adsorbed NF3 on β-Ga2O3(010) after fluorination to 2.9 terminal plus 8.7 bridging F per nm² (adsorbed as the whole molecule, 0.73 per square nanometre) was studied in r2SCAN+rVV10 (remark: the surface is metastable, as it has a lower form), where its min. d(N–Ga), adsorbate N to surface Ga equals 2.33 angstrom and its largest change in d(F–N) from the free to the adsorbed molecule equals -0.027 angstrom.